Compound, Space group, Theory, Polarization extinction ratio (PER) of the wire grid at 248 nm [dB], WGP transmission T (λ = 248 nm) [%]
Sc4SiTe3, P2/c, "Meep, on r²SCAN+rVV10", 29.0, 45
orthorhombic Ca2FeCrO5, "Pnma, #62", "Meep, on r²SCAN+U with the gap of HSE06", 8.3, 74